Formula  Symmetry  Theory  Mean Ti–neighbor distance (7 nearest neighbors) [angstrom]
ZrTiV2O8  P1  r²SCAN  2.137